DFT results

Formula & Case & Method & Remark & Result \\
\hline
free-standing (-111) slab of monoclinic (P21/c) Hf0.5Zr0.5O2 with 5 cation layers & hafnium and zirconium occupying alternate planes, 4 HF added to each face of the 44 Å² cell & LDA on r2SCAN+rVV10 geometries & not checked against measurements & surface energy (mean of both faces, relative to the crystal and free HF at 0 K) -1.33 J m-2; ΔE vs. bulk m-phase (P21/c) and free HF at 0 K -364.7 meV per cation; ΔE_ads per HF vs. the bare slab (exothermic if negative) -1.832 eV \\
free-standing (100) slab of monoclinic (P21/c) ZrO2 with 6 cation layers & NH substituted for O on both faces, 2 per face per 28 Å² cell & PBEsol on r2SCAN+rVV10 geometries & not checked against measurements & surface energy (mean of both faces, relative to the crystal and free NH3 and H2O at 0 K) 2.51 J m-2; relative energy (references: monoclinic P21/c bulk, free NH3 and free H2O, 0 K) 722.0 meV per cation; substitution energy relative to the clean slab, per O replaced by NH, with NH3 as reactant and H2O as by-product (negative if exothermic) 0.786 eV \\
unsupported (111) nanosheet comprising 5 cationic layers of c-HfO2 (Fm-3m) & at +1.5% biaxial strain, bare, held to its symmetry & one-shot HSE06 on r2SCAN+rVV10 orbitals and geometries & not checked against measurements; keeps its phase only while its symmetry is held & surface energy (mean of both faces, relative to the equally strained crystal) 1.12 J m-2; excess energy over the strain-free bulk monoclinic polymorph (P21/c) 570.3 meV per cation \\